First-principles data

aqueous cleavage of the Si-O bond of Si(OSi(OH)3)2(OH)-OSi(OH)3 (a cluster model of SiO2) by water, in neat water with 3 additional explicit waters, associative route | LC-ωPBE-D3(BJ)/SMD//B3LYP-D4 (remark: this method missed its lab check; in ωB97M-V/SMD it lies below a neighboring minimum, so is no barrier from that side) | Gibbs free energy difference ΔG at 25 °C of transition state 1 (Si-O formation accompanied by H transfer) with respect to the sum of the isolated reactants: 66.4 kJ/mol
hydrolysis of the Si–Ge bond in the SiGe cluster model SiH(GeH3)2-GeH3 by H2O in aqueous solution, in neat water with 3 additional explicit waters, associative route | PBE0-D3(BJ)/SMD//B3LYP-D4 (remark: this method missed its lab check; in ωB97M-V/SMD it lies below a neighboring minimum, so is no barrier from that side) | Gibbs activation energy ΔG‡ of TS1 measured from the separate reactants (2 H transfers with formation of the Si-O bond, 25 °C): 111.3 kJ/mol | Gibbs energy at 25 °C of the second transition state, where the silicon–germanium bond breaks, referenced to infinitely separated reactants: 120.0 kJ/mol
the aqueous cleavage of the Si-N bond of SiF3-NHSiH3 (a cluster model of silicon nitride) by acetic acid, 3 further explicit waters, etchant at 1 mol/L, associative path | r2SCAN-D4/SMD//B3LYP-D4 (remark: this method missed its lab check; no saddle was found, so a constrained structure stands in for it; in ωB97M-V/SMD it lies below a neighboring minimum, so is no barrier from that side) | relative Gibbs energy of TS1 (Si-O formation, 25 °C, separated reactants taken as zero): 17.6 kJ/mol
the aqueous cleavage of the Si-O bond of Si(OH)3-OTi(OH)3 (a cluster model of a silicate of Ti) by water, 3 further explicit waters, in pure water, associative path | r2SCAN-D4/SMD//B3LYP-D4 (remark: this method missed its lab check; in ωB97M-V/SMD it lies below a neighboring minimum, so is no barrier from that side; includes the metal's uptake of water; the metal may hold too few waters; forms with a further bridge, which can be much lower, were left out) | Gibbs free energy difference ΔG at 25 °C of transition state 1 (Si-O formation accompanied by H transfer) with respect to the sum of the isolated reactants: 46.9 kJ/mol | Gibbs energy at 25 °C of the second transition state, where the silicon–oxygen bond breaks, referenced to infinitely separated reactants: 60.6 kJ/mol